formula	case	method	remark	result
bare Cu(111)	reaction HfCpCl3 → Hf(C5H5)Cl2* + Cl* (HfCpCl3 = trichloro(cyclopentadienyl)hafnium) at a full inhibitor layer of acetic acid (bound by AcOH → C2H3O2* + ½ H2; 6.7 per nm²), 1.48 nm² cell	r²SCAN+rVV10	an unconfirmed saddle; the inhibitors move aside, over an unknown barrier	reacting Hf-Cl distance at the transition state 3.17 Å; reacting Hf-Cu distance at the transition state 3.54 Å; reacting Cl-Cu distance at the transition state 2.89 Å
clean (0001) surface of ruthenium	reaction HfCl4 → HfCl3* + Cl* at a full inhibitor layer of p-toluidine (bound by toluidine → C7H8N* + ½ H2; 1.9 per nm²), surface cell area 1.57 nm²	r²SCAN+rVV10	an unconfirmed saddle; the inhibitors move aside, over an unknown barrier	reacting Hf-Cl distance at the transition state 3.22 Å; reacting Hf-Ru distance at the transition state 2.75 Å; reacting Cl-Ru distance at the transition state 2.47 Å